Simulation summary

A (110) slab of BiNbO4 (Cmc2_1) (thickness t = 3.8 Å) was studied in DFT (r2SCAN), where its electron affinity equals 3.74 eV.
Fe substituting for Mg in MgTa2O6 (P42/mnm) (1 in 4) was studied in DFT (r2SCAN), where its lattice constant a equals 4.735 Å, its lattice constant c equals 9.183 Å, its mean distance from the doped site to its 6 nearest neighbours equals 2.117 Å and its change in volume per atom equals 0.353 %.
Within DFT (r2SCAN), a (100) slab of RhNiP (P4/nmm) (thickness t = 5.2 Å) is found to have a density of states within about 0.2 eV of the Fermi level of 0.503 states/eV per atom.
Cs2AgCuBrCl5 (Fmm2) was studied in rSCAN (remark: doubtful: it includes the strain energy of another functional's geometry), where its energy of mixing from Cs2AgCuBr6 and Cs2AgCuCl6 in the I4/mmm structure equals -1.985 meV/atom.